Computed values

## RbAgUTe3 (space group Cmcm)
r2SCAN+rVV10 results
volume: 33.9 Å³ per atom

## monoclinic sodium hexachloroniobate (space group #14)
r2SCAN+rVV10 shifted to the HSE06 gap results
refractive index at 589 nm (at 30° from c): 2.10
refractive index at 589 nm (at 31° from a): 2.15
refractive index at 589 nm (along b): 2.16

## orthorhombic Ga3 Ni5 Sn2 (space group #63)
DFT (r2SCAN) results
resistivity times mean free path along worst axis: 19.5 ×10⁻¹⁶ Ω m²

## orthorhombic Ag1 Fe1 O6 Se2 (space group #33)
r2SCAN+U results
energy above hull: 0.0 meV/atom
density: 4.91 g/cm³

## trigonal Ge1 Ir1 Mg1 O6 (space group #163)
r2SCAN shifted to the HSE06 gap results
refractive index at long wavelengths: 2.79
electronic permittivity: 7.79
refractive index at 589 nm: 3.92
birefringence at long wavelengths: 0.512
birefringence at 589 nm: 1.105
onset of direct absorption at 1 per μm: 1.63 eV

## tetragonal Al16 Co3 Sc4 (space group #123)
DFT (r2SCAN) results
mean Bader basin volume (Sc): 11.7 Å³
mean Bader basin volume (Co): 30.2 Å³
mean Bader basin volume (Al): 14.7 Å³

## orthorhombic Ag1 Ca1 In1 (space group #44)
DFT (r2SCAN) results
volume: 24.9 Å³ per atom

## orthorhombic Ni1 Pd6 V2 (space group #69)
DFT (r2SCAN) results
bulk modulus: 182 GPa